First-principles data

In experiments on KO (Cmce), the density is 2.4 g/cm³.
Q: What does HSE06 give for potassium peroxide (KO) in P-6m2, No. 187?
A: The density is 2.434 g/cm³, the mean distance to the nearest neighbour is 2.133 Å, the lattice constant a is 4.257 Å, the lattice constant c is 4.790 Å and the mean distance from the K site to its 6 nearest neighbours is 2.763 Å.

Task: estimate the r2SCAN result for Y6PdPtAg4 in I4/mmm, No. 139.
Answer: density 7.649 g/cm³, mean distance to the nearest neighbour 3.074 Å, lattice constant a 5.035 Å, lattice constant c 21.69 Å, mean distance from Pd to its 8 nearest neighbours 3.033 Å and mean distance from Pt to its 8 nearest neighbours 3.033 Å

Q: What does PBEsol give for CaAg3Si2 in P6/mmm, No. 191?
A: The density is 6.213 g/cm³, the mean distance to the nearest neighbour is 2.715 Å, the lattice constant a is 5.645 Å, the lattice constant c is 4.067 Å and the mean distance from the Si site to its 6 nearest neighbours is 2.606 Å.

Task: estimate the r2SCAN result for Rh2NiSb in I4/mmm, No. 139.
Answer: density 11.12 g/cm³, mean distance to the nearest neighbour 2.685 Å, lattice constant a 4.033 Å, lattice constant c 7.090 Å and mean distance from the Ni site to its 12 nearest neighbours 2.740 Å

Q: What does r2SCAN give for IrZnCuGa in F-43m, No. 216?
A: The density is 12.10 g/cm³, the mean distance to the nearest neighbour is 2.592 Å, the lattice constant a is 5.987 Å and the mean distance from the Zn site to its 8 nearest neighbours is 2.592 Å.

Q: What does r2SCAN give for Ga5P4As in I-4m2, No. 119?
A: The density is 4.387 g/cm³, the mean distance to the nearest neighbour is 2.373 Å, the lattice constant a is 3.885 Å, the lattice constant c is 27.45 Å and the mean distance from the Ga site to its 4 nearest neighbours is 2.379 Å.

Q: What does PBEsol give for Nb3Se2 in R-3m, No. 166?
A: The density is 8.006 g/cm³, the mean distance to the nearest neighbour is 2.661 Å, the lattice constant a is 3.299 Å, the lattice constant c is 28.83 Å and the mean distance from the Nb site to its 6 nearest neighbours is 2.702 Å.

Q: What does r2SCAN give for Sn2SiGe4C in Cm, No. 8?
A: The density is 5.404 g/cm³, the mean distance to the nearest neighbour is 2.247 Å, the lattice constant a is 7.803 Å, the lattice constant b is 7.943 Å, the lattice constant c is 5.632 Å and the β of the conventional cell is 90.44 °.

Task: estimate the r2SCAN result for Cs2TaBiO6 in Fm-3m, No. 225.
Answer: density 8.335 g/cm³, mean distance to the nearest neighbour 2.230 Å, lattice constant a 8.430 Å and mean distance from the Cs site to its 12 nearest neighbours 2.982 Å

Task: estimate the r2SCAN result for Zr3Ti3AgIn in R3, No. 146.
Answer: density 6.780 g/cm³, mean distance to the nearest neighbour 2.730 Å, lattice constant a 7.608 Å, lattice constant c 9.380 Å, mean distance from Zr to its 14 nearest neighbours 3.142 Å and mean distance from Ti to its 14 nearest neighbours 3.126 Å

In the lab, LiFeO2 (cubic, Fm-3m) shows a density of 4.368 g/cm³ (single crystal).
Q: What does HSE06 give for lithium iron(III) oxide (LiFeO2) in C2/m, No. 12?
A: The density is 4.332 g/cm³, the mean distance to the nearest neighbour is 2.059 Å and the mean distance from Li to its 6 nearest neighbours is 2.147 Å.

Task: estimate the r2SCAN result for AgAlGeSe4 in I-4.
Answer: density 4.877 g/cm³, mean distance to the nearest neighbour 2.423 Å, lattice constant a 5.853 Å, lattice constant c 10.40 Å and mean distance from the Al site to its 4 nearest neighbours 2.409 Å

Task: estimate the r2SCAN result for HgZnSn2Bi4 in I-4, No. 82.
Answer: density 7.600 g/cm³, mean distance to the nearest neighbour 2.810 Å, lattice constant a 6.636 Å, lattice constant c 13.29 Å and mean distance from the Bi site to its 4 nearest neighbours 2.877 Å

Task: estimate the PBEsol result for CdTi2Mo in P4/mmm, No. 123.
Answer: density 7.531 g/cm³, mean distance to the nearest neighbour 2.736 Å, lattice constant a 3.218 Å, lattice constant c 6.475 Å and mean distance from the Cd site to its 14 nearest neighbours 3.051 Å

Task: estimate the r2SCAN result for AgTaWMo in Cmm2.
Answer: density 14.23 g/cm³, mean distance to the nearest neighbour 2.732 Å, lattice constant a 3.220 Å, lattice constant b 4.415 Å, lattice constant c 9.330 Å and mean distance from the Ag site to its 14 nearest neighbours 2.983 Å

Q: What does r2SCAN give for Ta2Ti2GeSi in P4mm, No. 99?
A: The density is 9.768 g/cm³, the mean distance to the nearest neighbour is 2.611 Å, the lattice constant a is 3.613 Å, the lattice constant c is 7.272 Å and the mean distance from the Ti site to its 8 nearest neighbours is 2.595 Å.